| crystal | symmetry | system | functional | remark | result |
|---|---|---|---|---|---|
| Ba2AgBi | Fm-3m | n-type conduction | r2SCAN + SOC | The undoped crystal's own electrons and holes change the coefficient by 10 μV/K or more up to 10¹⁸ per cm³ at 300 K, up to 10¹⁹ at 600 K and up to 10²⁰ at 900 K, and the second set's often at heavier doping and lower temperature too. Those values hang on the gap, and on giving electrons and holes the same relaxation time. r2SCAN usually makes a gap too narrow. HSE06 gives these bands a gap of 0.23 eV | thermopower at 900 K for a doping level of 1e+18 cm⁻³ -17 uV/K; thermopower at 900 K for a doping level of 1e+19 cm⁻³ -51 uV/K; thermopower at 900 K for a doping level of 1e+20 cm⁻³ -179 uV/K; thermopower at 900 K for a doping level of 1e+21 cm⁻³ -77 uV/K |
| Zr3Ni3Sb4 | I-43d | - | DFT-r2SCAN | - | stiffness matrix element C11 230 GPa; stiffness matrix element C12 78.2 GPa; stiffness matrix element C44 65.0 GPa |
| Cu6Zn3As4S12 | R3 | - | DFT-r2SCAN | - | hole polaron coupling constant α 0.37; electron Fröhlich coupling constant 0.36 |
| TlScSe2 | R-3m | - | r2SCAN+rVV10 | - | Tl RMS displacement per axis at 298 K 0.148 Å; Sc RMS displacement per axis at 298 K 0.094 Å; Se RMS displacement per axis at 298 K 0.093 Å |